First-principles data

tetragonal perovskite BaTiO₃, Li on the Ti site by HSE (remark: the perfect host is probably unstable at 0 K; this charge state isn't settled) => shortest Li–O bond length, q = +1 1.87 Å, Li dopant offset from the lattice site at q = +1 0.61 Å, shortest Li–O bond length, q = 0 1.87 Å, Li dopant offset from the lattice site at q = 0 0.58 Å, shortest Li–O bond length, q = -3 2.13 Å, Li dopant offset from the lattice site at q = -3 0.01 Å
gaseous P(CF3)2, name: bis(trifluoromethyl)phosphorus by G0W0@ωB97X-D3(BJ)//ωB97X-D3(BJ) (remark: not checked against measurements) => BE of occupied level 13 (levels counted from the highest, degeneracies grouped) 22.2 eV, BE of occupied level 14 (levels counted from the highest, degeneracies grouped) 24.0 eV, BE of occupied level 15 (levels counted from the highest, degeneracies grouped) 24.7 eV, BE of occupied level 16 (levels counted from the highest, degeneracies grouped) 24.8 eV, BE of occupied level 17 (levels counted from the highest, degeneracies grouped) 38.6 eV, BE of occupied level 19 (levels counted from the highest, degeneracies grouped) 41.2 eV
single Ca atom on a suspended 1T-PtSe₂ monolayer containing a single Pt vacancy by r²SCAN+rVV10 (remark: not checked against measurements; the atom pulls one of the sheet's from its place; leaving the opening costs more) => out-of-plane diffusion barrier across the sheet from the top side, from the landing site 1.65 eV, out-of-plane diffusion barrier across the sheet from the bottom side, from the landing site 1.42 eV
clean bixbyite Y₂O₃(111) surface, surface Y atom (bonded to 5 O, and to Cl of the adsorbate; 0.9 Å below the adsorbate-free surface's top heavy atom; one of 3 alike) beside reacted SiMe3Cl (split into C3H9Si (on O and Y) and Cl (on Y)), coverage 0.52 per nm² by r²SCAN ΔSCF on r²SCAN+rVV10 geometries (remark: its lab check passed, but had no case like this; other products may be lower; less sure for a transition metal in a compound) => E_B(Y 3d5/2) − E_B(substrate Y 3d5/2) 0.27 eV, ΔBE_initial(Y 3d5/2) vs. substrate peak 0.19 eV, screening component of the substrate-referenced yttrium 3d5/2 binding-energy shift 0.08 eV
Ga₂O₃ in the amorphous phase, Ga atom (bonded to 4 O; 3.46 Å from the defect) at an O vacancy holding two H (charge +2; as one H on metal and a hydroxyl; the missing O was bonded to 3 Ga; nearest metals Ga at 1.9 Å, Ga at 2.3 Å, Ga at 2.5 Å, Ga at 2.7 Å and Ga at 2.9 Å) by r²SCAN (remark: such values missed their lab check; a learned potential made the glass) => quadrupole interaction constant C_Q of the ⁷¹Ga nucleus 20.9 MHz, EFG asymmetry parameter η 0.67
InGaZnO₄ in a low-density amorphous state at 4.75 g/cm³, Zn atom (bonded to 4 O; 3.71 Å from the defect) at an O vacancy with one H 4.1 Å away (charge +1; as H on metal; the missing O was bonded to 2 Ga and 1 Zn; the metals nearest to the vacant site are Zn at 2.0 Å, Ga at 2.5 Å, Ga at 3.3 Å, In at 3.6 Å and In at 3.7 Å) by LAK on r²SCAN geometries (remark: such values missed their lab check; a learned potential made the glass; includes a lasting rearrangement of the glass; the sign means little, as η is near 1) => C_Q (e²qQ/h) of ⁶⁷Zn -28.3 MHz
clean Ru(0001), C atom (bonded to H, 2 C and Hf; one of 6 alike) of intact adsorbed HfCp2Me2, coverage 0.99 per nm² by r²SCAN ΔSCF on r²SCAN+rVV10 geometries (remark: not checked against measurements; partly dissociated, with a bond stretched by over 18%) => core-level C 1s binding-energy shift (relative to C bonded to H, 2 C and Hf in gaseous HfCp2Me2, after adding the adsorbate-free surface's work function) -0.54 eV, initial-state part of the C 1s shift (relative to C bonded to H, 2 C and Hf in gaseous HfCp2Me2, after adding the adsorbate-free surface's work function) 1.67 eV, final-state (screening) part of the C 1s shift (relative to C bonded to H, 2 C and Hf in gaseous HfCp2Me2, after adding the adsorbate-free surface's work function) -2.21 eV
a shorted capacitor of wurtzite Al0.67Sc0.33N (0001) on Pt(111) and under W(110), 8 cation planes thick, ordered alloy with zigzag chains of the rarer cation, fcc Pt and bcc W strained to fit the film, abrupt single-domain model, at the bottom electrode by RPBE on r²SCAN+rVV10 geometries (remark: the same calculation in r2SCAN+rVV10 missed its lab check; an electrode reconstructed; includes any change in the interface's bonding) => switching-induced shift of the electron injection barrier (P away from minus toward the electrode) -0.40 eV
amorphous gallium-zinc oxide (2:1 Ga:Zn), O atom (bonded to 2 Ga and 1 Zn at 1.81 to 2.45 Å), defect-free, quenched sample 6 by HSE06 on r²SCAN geometries (remark: such values missed their lab check; a learned potential made the glass) => ¹⁷O C_Q 4.54 MHz
amorphous indium gallium zinc oxide with an atomic ratio of In:Ga:Zn = 1:2:1, O atom (bonded to 3 Ga at 1.82 to 1.98 Å), defect-free, quenched sample 8 by HSE06 on r²SCAN geometries (remark: such values missed their lab check; a learned potential made the glass) => ¹⁷O C_Q -2.87 MHz
CH₂CCHNH₂ adsorbed on θ-CuAl₂(101) (Al/Cu-terminated) by rev-vdW-DF2 => nearest surface Al distance from adsorbate C 2.03 Å, nearest surface Cu distance from adsorbate C 2.20 Å, nearest surface Al distance from adsorbate N 2.02 Å, longest intra-adsorbate C-H bond length 1.10 Å, largest C-C bond length inside the adsorbate 1.49 Å, r(C–N) within the adsorbate 1.48 Å
the reaction cyclo[C(CHCO)CHCHCHCH]* → cyclo[C(CH)CHCHCHCH]* + CO* on Rh(100) by harmonic transition-state theory on RPBE//rev-vdW-DF2 => log10(k_f/s⁻¹) at 200 °C 9.8, log10(k_f/s⁻¹) at 300 °C 10.5, log10(k_f/s⁻¹) at 400 °C 11.0, log10 of the backward rate constant in site⁻¹ s⁻¹ at 300 °C and unit coverages 2.5